Task: estimate the r2SCAN, of the electrons alone result for N$_{3}$TaZr (space group No. 12).
Answer: refractive index 3.157 and birefringence 0.286

Q: What does r2SCAN, of the electrons alone, at long wavelengths give for AsF$_{6}$K (space group No. 148)?
A: The refractive index is 1.402 and the birefringence is 0.012.

Task: estimate the r2SCAN, of the electrons alone, at long wavelengths result for Nd2Ti2O7 (space group P21).
Answer: refractive index 2.254 and birefringence 0.102

Q: What does r2SCAN, of the electrons alone, at long wavelengths give for Na4Nb3SbO12 (space group R3c)?
A: The refractive index is 2.148 and the birefringence is 0.015.

Task: estimate the r2SCAN, of the electrons alone, at long wavelengths result for O$_{9}$PVZr$_{2}$ (space group No. 12).
Answer: refractive index 1.950 and birefringence 0.189

Task: estimate the r2SCAN, of the electrons alone, at long wavelengths result for ISbSe (space group No. 62).
Answer: refractive index 3.128

Q: What does r2SCAN, of the electrons alone give for Cu$_{2}$Se$_{3}$Si (space group No. 9)?
A: The refractive index is 3.213 and the birefringence is 0.243.

Q: What does r2SCAN, of the electrons alone, at long wavelengths give for AgBiS$_{2}$ (space group No. 166)?
A: The refractive index is 3.826 and the birefringence is 0.472.

Task: estimate the r2SCAN, of the electrons alone, at long wavelengths result for Ruddlesden-Popper F$_{7}$K$_{3}$Zn$_{2}$.
Answer: refractive index 1.471 and birefringence 0.007

Q: What does r2SCAN, of the electrons alone give for C$_{2}$InN$_{3}$ (space group No. 2)?
A: The refractive index is 2.334 and the birefringence is 0.751.

Task: estimate the r2SCAN, of the electrons alone, at long wavelengths result for B$_{3}$N$_{6}$NaSr$_{4}$ (space group No. 229).
Answer: refractive index 1.954 and birefringence 0.000

Task: estimate the r2SCAN, of the electrons alone, at long wavelengths result for NbO(AsO4) (space group P4/n).
Answer: refractive index 2.017 and birefringence 0.056

Task: estimate the r2SCAN, of the electrons alone, at long wavelengths result for Ca$_{2}$CuLiP$_{2}$ (space group No. 62).
Answer: refractive index 3.034 and birefringence 0.027

Task: estimate the r2SCAN, of the electrons alone result for LiTlCaO3 (space group C2/m).
Answer: refractive index 2.120 and birefringence 0.152

Q: What does r2SCAN, of the electrons alone, at long wavelengths give for S$_{2}$Ti (space group No. 164)?
A: The refractive index is 3.857 and the birefringence is 1.894.
Experimentally, it has a refractive index of 3.79 (at 589 nm, only one index listed).

Task: estimate the r2SCAN, of the electrons alone, at long wavelengths result for MoNaO$_{6}$P (space group No. 14).
Answer: refractive index 1.795 and birefringence 0.134